First-principles data

Within rev-vdW-DF2, CH3CH2CHC adsorbed on the Rh(111) surface is found to have a total net Bader charge summed over the adsorbate atoms of -0.26 e, a change in work function due to adsorption of one adsorbate per 1.01 nm² of -0.59 eV and a maximum harmonic vibrational wavenumber of the adsorbate of 3017 cm^-1. Within r2SCAN+rVV10, CoCp(CO)2 adsorbed on 4H-SiC(0001), with one OH on each top Si atom (coverage 1.02 × 10¹⁴ cm⁻², molecular state) (remark: an idealized termination) is found to have a q_ads (Bader, net) of 0.01 e and an adsorption-induced change in vacuum level, ΔE_vac of -0.36 eV. Si-terminated hexagonal MoSi2(10-11) with adsorbed SiBrCl was studied in rev-vdW-DF2 (remark: some starts fell apart, so it may be short-lived), where its total net Bader charge summed over the adsorbate atoms equals -0.18 e, its change in work function due to adsorption of one adsorbate per 1.07 nm² equals 0.23 eV and its maximum harmonic vibrational wavenumber of the adsorbate equals 500 cm^-1. CHC adsorbed on the Mo(110) surface was studied in rev-vdW-DF2, where its total net Bader charge summed over the adsorbate atoms equals -1.32 e, its change in work function due to adsorption of one adsorbate per 1.12 nm² equals -0.08 eV and its maximum harmonic vibrational wavenumber of the adsorbate equals 2951 cm^-1.